| Crystal | System | Theory | Remark | FS energy vs. lone neutral passivated center and H₂(g) [eV] |
|---|---|---|---|---|
| Si dangling bond back-bonded to three C atoms near the SiO₂/4H-SiC(112̄0) interface | 0.8 Å into the 4H-SiC from interface 1, total charge 0, reaction: Si-H + H′2 → Si-H′ + HH′ | HSE06 | one path at one site in one model; an end point may not be fully relaxed; the products have a lower arrangement; this method missed its lab check | 0.22 |
| singly coordinated O with a dangling bond, bonded to one Si, near the SiO₂/Si(001) interface, interface model 3 | 5.3 Å into the amorphous SiO2 from interface 1, total charge 0, reaction: O-H + H′2 → O-H′ + HH′ | HSE06 | one path at one site in one model; the products have a lower arrangement; this method missed its lab check | 0.07 |
| Ga dangling bond (two As and one O neighbours) near the interface of Al₂O₃ on Ga-terminated GaAs(001) | 0.8 Å into the GaAs from interface 1, the upper cation-terminated (001) face of GaAs against Al2O3, total charge 0, reaction: among the atoms of Ga-H + H′2, a step that breaks Al-H and H-H and forms Ga-H and H-H | RPBE | one path at one site in one model; not checked against measurements | 1.04 |